| Compound | Space group | Case | Method | Remark | Result |
|---|---|---|---|---|---|
| Bi2FeAl3O9 | Pbam | disordered solid solution | r²SCAN+U | - | mixing energy per atom (ΔE_mix) 9.3 meV/atom; regular solution parameter Ω 0.186 eV per shared site; net spin magnetization 0.00 μB per atom; density 6.26 g/cm^3; deviation from Vegard's law, (V − V_Vegard)/V_Vegard 0.0 % |
| BaSrNiZn | R3m | - | r²SCAN+rVV10 | - | E_form -0.1 eV atom⁻¹ |
| Ba2Ca2Bi2O(100) surface | I4/mmm | top layer Ba2Ca2Bi2O, then Ba2Ca2Bi2O | r²SCAN+rVV10 | - | WF 3.0 eV |
| Ni5AsTe2 | I4/mmm | - | r²SCAN+rVV10 | - | minimum Ni–As interatomic distance 2.45 Å; Ni–Ni nearest-neighbor distance 2.45 Å; minimum Ni–Te interatomic distance 2.49 Å |
| 2H-SnS2 | - | substitutional P on the S site (P_S), defect formation energy minimized over growth conditions | r²SCAN+rVV10 with HSE06 band edges | further charges may be stable | formation energy at the VBM for charge state +3 -2.08 eV; formation energy at the VBM for charge state +2 -0.50 eV; formation energy at the VBM for charge state +1 0.55 eV; formation energy at the VBM for charge state 0 1.86 eV; formation energy at the VBM for charge state -1 3.04 eV |
| Mg3Cu2Zn2P4(0001) surface | P-3m1 | top layer Zn, then P | r2SCAN | - | specific surface energy 0.6 J m⁻² |
| Ta3Cr3C(110) surface | Fd-3m | top layer Ta2Cr3C, then Cr and, on the other side, top layer Cr, then 2 Ta | r2SCAN | - | averaged surface energy E_surf 3.42 J m⁻²; isotropic part of the mean tensile surface stress 3.2 N/m |
| Pd2Si0.238As0.762 | P-62m | disordered solid solution | r2SCAN | - | avg. NN spacing (Pd–Si) 2.54 Å; avg. NN spacing (Pd–As) 2.64 Å |
| Sr3CoIrO6 | R-3c | (10-11) surface, ending in O over SrCo, from the bulk band edges | r2SCAN | - | E_vac − E_CBM 2.9 eV |
| CdMoTeO6 | P-421m | antisite Te on the Cd sublattice (Te_Cd), defect formation energy minimized over growth conditions | r²SCAN+rVV10 with HSE06 band edges | further charges may be stable | formation energy for E_F in the middle of the band gap 0.26 eV |
| C10H14B2CdCl4N2O4 | P-1 | small electron polaron | r²SCAN+rVV10 | - | trapping energy 0.43 eV; energy level below the conduction band minimum 1.03 eV; lattice distortion energy 0.60 eV; hopping activation energy E_a 0.09 eV |
| bulk Janus 3R-MoSeS | - | - | r²SCAN+rVV10 | - | formation energy relative to the convex hull 7 meV/atom; cohesive energy (E_coh) 4.79 eV atom⁻¹; density 5.95 g/cm^3 |